AlO8VW2 (P2/c) / r2SCAN / magnetic moment per atom: 0.00 μ_B/atom